{"formula": "CrTiHfN₃", "sg": "P3m1", "case": "neutral Hf vacancy (V_Hf), supercell size: 24 atoms, reference: pure elements", "xc": "DFT (PBEsol)", "remark": "not the ground state", "formation energy [eV]": 2.81}
{"formula": "GeO₂", "sg": "I4̄2d", "case": "neutral He in an interstitial position (Heᵢ), supercell of 24 atoms, under germanium-rich conditions", "xc": "DFT (PBEsol)", "formation energy [eV]": 0.26}
{"formula": "NbW₃S₇Se", "sg": "P3m1", "case": "neutral S-on-W antisite (S_W) (site 2 of 3), supercell size: 36 atoms, reference: pure elements", "xc": "PET-OMAD-S (machine-learned potential)", "remark": "doubtful: it includes the strain energy of another functional's geometry", "formation energy [eV]": 5.11}
{"formula": "MnFe₂PtNi₂", "sg": "Pmmm", "case": "neutral Pt vacancy (V_Pt), supercell size: 36 atoms, reference: pure elements", "xc": "DFT (PBEsol)", "formation energy [eV]": 2.55}
{"formula": "Hf₅Ti₃C₈", "sg": "P1", "case": "neutral Ti-on-Hf antisite (Ti_Hf) (site 3 of 5), supercell size: 48 atoms, reference: pure elements", "xc": "DFT (PBEsol)", "formation energy [eV]": 0.33}
{"formula": "HfWRuC", "sg": "P6̄m2", "case": "neutral C vacancy (V_C), supercell size: 32 atoms, reference: pure elements", "xc": "vdW-DF-C09", "remark": "doubtful: it includes the strain energy of another functional's geometry", "formation energy [eV]": 2.05}
{"formula": "K₅AuI₄", "sg": "I4/mmm", "case": "neutral K vacancy (V_K) (next to 6 I), supercell size: 30 atoms, reference: pure elements", "xc": "DFT (PBEsol)", "formation energy [eV]": 4.22}
{"formula": "Co₅Pt₆Ni", "sg": "Immm", "case": "neutral Pt vacancy (V_Pt) (next to 7 Co, 1 Ni and 4 Pt), supercell size: 36 atoms, reference: pure elements", "xc": "DFT (r2SCAN)", "formation energy [eV]": 1.95}
{"formula": "Sc₂AsSb", "sg": "P6₃/mmc", "case": "neutral Sb vacancy (V_Sb), supercell size: 32 atoms, reference: pure elements", "xc": "DFT (r2SCAN)", "formation energy [eV]": 3.09}
{"formula": "Ba₂TiTaO₆", "sg": "Fm3̄m", "case": "neutral Ti vacancy (V_Ti), supercell size: 40 atoms, reference: pure elements", "xc": "DFT (PBEsol)", "formation energy [eV]": 5.52}
{"formula": "Cd₂HgSTe₂", "sg": "I4̄m2", "case": "neutral Hg-on-S antisite (Hg_S), supercell size: 30 atoms, reference: pure elements", "xc": "SevenNet-l3i5 (machine-learned potential)", "formation energy [eV]": 1.88}
{"formula": "La2Ni4AgP3", "sg": "P-4m2", "case": "neutral La-on-Ni antisite (site 1 of 3), 30-atom cell, from the pure elements", "xc": "DFT (r2SCAN)", "formation energy [eV]": 2.31}
{"formula": "Ti3Ru8Al5", "sg": "I4mm", "case": "neutral Al vacancy (site 5 of 5), 32-atom cell, from the pure elements", "xc": "optPBE-vdW", "remark": "doubtful: it includes the strain energy of another functional's geometry", "formation energy [eV]": 3.93}
{"formula": "BaPtAl₆", "sg": "P4/mmm", "case": "neutral native Pt interstitial (Ptᵢ), supercell size: 32 atoms, reference: pure elements", "xc": "DFT (PBEsol)", "formation energy [eV]": -0.98}
{"formula": "Sb₆S₂Te₇", "sg": "P1̄", "case": "neutral Te vacancy (V_Te) (site 2 of 4), supercell size: 30 atoms, reference: pure elements", "xc": "rVV10", "formation energy [eV]": 1.20}
{"formula": "Ga₆AlAs₄Sb₃", "sg": "P1", "case": "neutral Ga vacancy (V_Ga) (site 6 of 6), supercell size: 28 atoms, reference: pure elements", "xc": "hybrid DFT (HSE06)", "remark": "doubtful: it includes the strain energy of another functional's geometry", "formation energy [eV]": 3.33}
{"formula": "BaMnWO₆", "sg": "P312", "case": "neutral O vacancy (V_O), supercell size: 27 atoms, reference: pure elements", "xc": "MS-B86bl", "remark": "doubtful: it includes the strain energy of another functional's geometry", "formation energy [eV]": 3.05}
{"formula": "NbWS2Se2", "sg": "Cm", "case": "neutral S vacancy (site 4 of 4), 24-atom cell, from the pure elements", "xc": "HSE06+D3(BJ)", "remark": "doubtful: it includes the strain energy of another functional's geometry", "formation energy [eV]": 4.39}
{"formula": "Pb₂SnS₂Te", "sg": "P3m1", "case": "neutral Sn-on-Pb antisite (Sn_Pb) (site 2 of 4), supercell size: 36 atoms, reference: pure elements", "xc": "DFT (PBEsol)", "formation energy [eV]": 0.13}
{"formula": "WMo₂SnS₈", "sg": "P3m1", "case": "neutral Mo vacancy (V_Mo) (site 2 of 2), supercell size: 36 atoms, reference: pure elements", "xc": "PET-MAD-S 1.6 (machine-learned potential)", "remark": "doubtful: it includes the strain energy of another functional's geometry", "formation energy [eV]": 6.04}
{"formula": "HfZr2Pt4Sb4", "sg": "I-42m", "case": "neutral Sb vacancy (4-fold site), 33-atom cell, from the pure elements", "xc": "vdW-DF2", "remark": "doubtful: it includes the strain energy of another functional's geometry", "formation energy [eV]": 2.15}
{"formula": "Y₂Pt₅Cu₅", "sg": "Pmmm", "case": "neutral H in an interstitial position (Hᵢ), supercell size: 24 atoms, reference: pure elements", "xc": "SevenNet-0 (machine-learned potential)", "formation energy [eV]": -0.13}
{"formula": "YRhBC", "sg": "P4/nmm", "case": "neutral Rh vacancy (V_Rh), supercell size: 32 atoms, reference: pure elements", "xc": "DFT (r2SCAN)", "formation energy [eV]": 0.95}
{"formula": "FeB2O4", "sg": "C2/c", "case": "neutral O vacancy (3-fold site), 28-atom cell, from the pure elements", "xc": "DFT (r2SCAN)", "remark": "not the ground state", "formation energy [eV]": 6.71}